{"compound": "FeB-type TiSi", "space_group": "Pnma", "system": "(001)-oriented surface, slab thickness = 5.0 Å", "method": "RPBE", "remark": "doubtful: it includes the strain energy of another functional's geometry", "surface energy [J/m²]": 2.3}
{"compound": "Cr", "space_group": "Im-3m", "system": "(001)-oriented surface, slab thickness = 10.0 Å", "measured": "Cr (bcc, Im-3m): mean surface energy = 2.2 J/m²", "method": "PET-OMat-S (machine-learned potential)", "surface energy [J/m²]": 3.5}
{"compound": "alpha-Rh2O3", "system": "(0001)-oriented surface, slab thickness = 7.0 Å", "method": "revTPSS", "remark": "doubtful: it includes the strain energy of another functional's geometry", "surface energy [J/m²]": 1.5}
{"compound": "Cu2NiSn intermetallic", "space_group": "Ama2", "system": "(100)-oriented surface, slab thickness = 6.5 Å", "method": "MACE-MPA-0 (machine-learned potential)", "surface energy [J/m²]": 1.0}